First-principles data

Q: What does rVV10 give for a sheet of VPdTe4 (space group Cm) (2 layers)?
A: The energy of cleavage is 0.58 J/m^2.

Task: estimate the HSE06 result for an aluminum atom occupying an indium lattice site in PdAu3In (space group C2/c, #15) (1 of 6 replaced) (remark: doubtful: it includes the strain energy of another functional's geometry).
Answer: ΔE_sub -0.30 eV

Q: What does PET-OMat-S (machine-learned potential) give for BaSr3CaZn (space group I4/mmm)?
A: The cell volume per atom is 45.6 Å3/atom.

Task: estimate the AM05 result for Zr2Nb3Fe (space group R-3m, #166).
Answer: mean density of states in a window of roughly ±0.4 eV centred on EF 0.957 states/eV per atom

Q: What does r2SCAN+rVV10 give for a neutral oxygen monovacancy (4-fold site) in BaCo2P2O8 (space group R-3, #148) (52-atom supercell, elemental reference states) (remark: doubtful: it includes the strain energy of another functional's geometry)?
A: The E_f is 3.66 eV.

Q: What does LDA give for an indium atom occupying a titanium lattice site (site 1 of 2) in HfTi2SiC4 (space group P3m1, #156) (1 of 8 replaced) (remark: doubtful)?
A: The total magnetic moment per cell is 0.001 μB and the max. atomic spin moment ms is 0.000 μB.

Q: What does N12 give for CaRh3GaGe (space group P-6m2, #187)?
A: The mean density of states in a window of roughly ±0.4 eV centred on EF is 0.507 states/eV per atom.

Task: estimate the HISS result for W2Mo2Ru10AgIr (space group Imm2, #44).
Answer: mean density of states in a window of roughly ±0.4 eV centred on EF 0.408 states/eV per atom and mixing enthalpy with respect to Amm2 WMoRu5Ag and Amm2 WMoRu5Ir -16.57 meV per atom

Q: What does mBEEF give for CdZn2Se3 (space group Cc, #9)?
A: The calculated energy gap is 1.67 eV.

Q: What does SevenNet-0 (machine-learned potential) give for a lithium atom occupying a silver lattice site (site 2 of 5) in Pd4Ag5Sn3 (space group P3m1, #156) (1 of 20 replaced)?
A: The ΔE_sub is -0.65 eV.

Task: estimate the r²SCAN result for a magnesium atom occupying a nickel lattice site in LaNiO3 (space group Imma, #74) (1 of 8 replaced).
Answer: unit-cell parameter a 5.397 Å, unit cell dimension b 7.642 Å, cell length c 5.487 Å, mean distance between the dopant and its 6 nearest neighbours 2.016 Å and ΔV_atom/V_atom 0.439 %

Q: What does PBEsol give for Co2Pd3 (space group R-3m, #166) (remark: without LO-TO splitting)?
A: The highest Γ-point phonon frequency is 288 cm^-1.